Compound	Space group	Functional	Result
B7N5P2	I-4m2	PET-OMat-S+D3(BJ) (machine-learned potential)	Hill shear modulus 223.2 GPa; Young's modulus (Voigt–Reuss–Hill average) 526.3 GPa; elastic tensor component C11 511.7 GPa; elastic tensor component C12 73.24 GPa; elastic tensor component C13 186.7 GPa; elastic tensor component C33 573.8 GPa
Mg5InGa	P4/mmm	SevenNet-0 (machine-learned potential)	Hill shear modulus 10.76 GPa; Young's modulus (Voigt–Reuss–Hill average) 29.47 GPa; elastic tensor component C11 53.03 GPa; elastic tensor component C12 29.64 GPa; elastic tensor component C13 30.69 GPa; elastic tensor component C33 49.58 GPa
KRbO	F-43m	LDA	Hill shear modulus 12.49 GPa; Young's modulus (Voigt–Reuss–Hill average) 33.60 GPa; elastic tensor component C11 73.15 GPa; elastic tensor component C12 17.69 GPa; elastic tensor component C44 6.84 GPa
V4As2CN	P-3m1	PET-OMAD-S (machine-learned potential)	Hill shear modulus 106.5 GPa; Young's modulus (Voigt–Reuss–Hill average) 271.9 GPa; elastic tensor component C11 301.1 GPa; elastic tensor component C12 124.4 GPa; elastic tensor component C13 160.4 GPa; elastic tensor component C33 352.8 GPa
In4TlCl2Br3	C2/m	PET-MAD-S 1.6 (machine-learned potential)	Hill shear modulus 4.20 GPa; Young's modulus (Voigt–Reuss–Hill average) 11.71 GPa; Γ-point frequency of the computational cell's topmost phonon branch 124.2 cm-1; isotropic Poisson ratio (VRH) 0.394; longitudinal acoustic velocity (polycrystalline average) 2.269 km/s; transverse elastic wave velocity in the polycrystal 0.948 km/s
MgSnP2	I-42d	GGA-PBEsol	Hill shear modulus 25.91 GPa; Young's modulus (Voigt–Reuss–Hill average) 68.04 GPa; elastic tensor component C11 83.39 GPa; elastic tensor component C12 48.53 GPa; elastic tensor component C13 50.58 GPa; elastic tensor component C33 80.13 GPa
AuLaS3	P2_1/m	SevenNet-l3i5+D3(BJ) (machine-learned potential)	Hill shear modulus 14.17 GPa; Young's modulus (Voigt–Reuss–Hill average) 39.15 GPa; Γ-point frequency of the computational cell's topmost phonon branch 373.3 cm-1; isotropic Poisson ratio (VRH) 0.381; longitudinal acoustic velocity (polycrystalline average) 3.534 km/s; transverse elastic wave velocity in the polycrystal 1.548 km/s
Ag4SrBa3P2As2	Cm	PET-OMat-S (machine-learned potential)	Hill shear modulus 29.29 GPa; Young's modulus (Voigt–Reuss–Hill average) 72.96 GPa; Γ-point frequency of the computational cell's topmost phonon branch 245.9 cm-1; formation energy referenced to the P-6m2 phases of Sr2Ag2PAs and Ba2Ag2PAs 3.601 meV/atom; isotropic Poisson ratio (VRH) 0.245; longitudinal acoustic velocity (polycrystalline average) 3.843 km/s